DFT results

With DFT-r2SCAN, we obtain for the (110) B2 CoSc surface (6.5 Å film) a largest single-site spin moment (m_max) of 1.445 Bohr magnetons.

Calculations on a sheet of CdCl2-type CoCl2 in R-3m (1 layer) with rev-vdW-DF2 yield a largest single-site spin moment (m_max) of 2.483 Bohr magnetons.

Calculations on a Sn-on-Al substitution (Sn_Al) in orthorhombic K2H2AlOF5 in Cmcm (1 in 4) with DFT-PBEsol (remark: doubtful: differences from other cells or methods may come from unequal k-meshes, smearings or other settings) yield a largest single-site spin moment (m_max) of 0.229 Bohr magnetons.

With DFT-PBEsol, we obtain for the (11-20) rhombohedral NiCoFe2 surface in R3m (7.4 Å film) a largest single-site spin moment (m_max) of 2.938 Bohr magnetons.

With DFT-HSE06, we obtain for the (11-20) rhombohedral ReBaF6 surface in R-3m (3.7 Å film) a largest single-site spin moment (m_max) of 1.802 Bohr magnetons.

With DFT-r2SCAN, we obtain for the neutral Pd vacancy (V_Pd) in orthorhombic PdK2F3Cl in Amm2 (28-atom cell) a largest single-site spin moment (m_max) of 0.536 Bohr magnetons.

Calculations on trigonal Sn2V2NbS10 in P-3m1 with HSEsol yield a largest single-site spin moment (m_max) of 1.185 Bohr magnetons.

Calculations on the (010) M-TaTbO4 surface (10.9 Å film) with DFT-PBEsol yield a largest single-site spin moment (m_max) of 5.864 Bohr magnetons.